{"compound": "Y2CoInGa", "space_group": "Cm", "method": "PBEsol", "remark": "doubtful: the cell and its end members may not have kept one structure", "mixing energy relative to Y2CoGa2 and Y2CoIn2 in the C2/m structure [meV/atom]": 26.08}